hybrid DFT (HSE06) run on Fr2Ga2Sb2O [C2/m] (remark: without LO-TO splitting) finished: highest optical phonon frequency at Γ = 648 cm^-1
MACE-MPA-0 (machine-learned potential) run on Pb₂HgSeTe₂ [P1] (remark: without LO-TO splitting) finished: highest optical phonon frequency at Γ = 129 cm^-1
DFT-PBEsol run on GaAl5P5Sb [P3m1] (remark: without LO-TO splitting) finished: highest optical phonon frequency at Γ = 450 cm^-1
DFT (r2SCAN) run on FePt2Ni [P4/mmm] (remark: without LO-TO splitting) finished: highest optical phonon frequency at Γ = 230 cm^-1